Computed values

| Formula | Space group | Case | Method | Remark | Result |
|---|---|---|---|---|---|
| Zr₂Pt₂SeS₇ | - | two-dimensional (2D) nanosheet | DFT (PBE) | doubtful | ionization potential 6.24 eV |
| Pb2SeTe | R-3m | (11-20) surface, 8.9 Å film | DFT (PBEsol) | - | mean distance to the nearest neighbour 2.899 Å; distance between the film's outermost nuclei 6.899 Å; shortest distance between two atoms 2.852 Å |